Simulation summary

Within r2SCAN meta-GGA, the (100) facet of Zr₂Rh₂Ag (P4/mbm) (film thickness 3.7 Å) is found to have a surface energy of 1.9 J/m².

The (100) facet of Zr₄TaC₄ (I4/m) (film thickness 7.3 Å) was studied in r2SCAN meta-GGA, where its surface energy equals 2.3 J/m².

The (100) facet of Ni₄ZnAl (C2/m) (film thickness 11.5 Å) was studied in DFT-LDA (remark: doubtful: it includes the strain energy of another functional's geometry), where its surface energy equals 2.7 J/m².

Within DFT-LDA, the (112̄0) facet of CsSrSbBr₆ (P312) (film thickness 3.8 Å) (remark: doubtful: it includes the strain energy of another functional's geometry) is found to have a surface energy of 0.3 J/m².

The (001) facet of MgYPd (Pnma) (film thickness 17.1 Å) was studied in PET-MAD-S 1.6 (machine-learned potential), where its surface energy equals 1.2 J/m².

The (112̄0) facet of ScSH (P6̄m2) (film thickness 6.9 Å) was studied in r²SCAN+D3(BJ)-ATM, where its surface energy equals 1.4 J/m².

Within DFT (PBEsol), the (101̄1) facet of Cu₂HfP₂ (P3̄m1) (film thickness 8.6 Å) is found to have a surface energy of 1.9 J/m².

Within r2SCAN meta-GGA, the (112̄0) facet of La₂RuAlO₆ (R3̄) (film thickness 5.5 Å) is found to have a surface energy of 1.1 J/m².